Simulation summary

r2SCAN gives Ti2MoWCN (space group Pmm2) (2 + 2 superlattice) an average distance d_avg from W to the 3 nearest atoms of 2.096 Å.